First-principles data

With r2SCAN meta-GGA, we obtain for EuOs2P2 (I4/mmm) a magnetic moment per atom of 1.37 μB/atom. Calculations on Co3Ir (Pmmm) with r2SCAN meta-GGA yield an average Bader volume of Co of 10.5 Å3 and an average Bader volume of Ir of 16.5 Å3. Calculations on Na2Tl2MnO6 (No. 12) with r2SCAN meta-GGA yield an E above hull of 76 meV atom⁻¹, an atomisation energy per atom of 3.80 eV per atom, a mass density of 6.77 g/cm3 and a heat of formation with spin-orbit effects included of -1.364 eV per atom. Calculations on CoNiCuAl (No. 216) with r2SCAN meta-GGA yield a slope of ln(magnetic moment) vs. ln(volume) of 1.58 and a bulk modulus (K) of 163 GPa.